Simulation summary

compound	case	method	remark	molecular adsorption energy (negative if bound) [eV]
a-SiO2 (4.1 OH/nm²)	butanoic acid adsorbed, 1.45 nm² cell	rev-vdW-DF2//r2SCAN+rVV10	not checked against measurements; one patch of a glass that a learned potential made; the slab has a lower form	-1.25
amorphous Si3N4 film surface with NH2 and NH site densities of 4.3 and 4.3 nm⁻², respectively	butylsilane adsorbed, 1.16 nm² cell	r2SCAN+rVV10	not checked against measurements; one patch of a glass that a learned potential made; the slab has a lower form	-0.66
bare Ru(0001)	bis(ethylcyclopentadienyl)ruthenium adsorbed on a full inhibitor layer of pentanenitrile (bound by BuCN → C5H8N* + ½ H2; 2.5 per nm²), less one molecule per cell,, 1.57 nm² cell	r2SCAN+rVV10	not checked against measurements	-0.92
bare W(110) surface	MoOF4 adsorbed on a full inhibitor layer of acetic acid (bound by AcOH → C2H3O2* + ½ H2; 7.4 per nm²), less one molecule per cell,, 1.48 nm² cell	optB88-vdW//r2SCAN+rVV10	not checked against measurements; the inhibitors move aside, over an unknown barrier	-1.24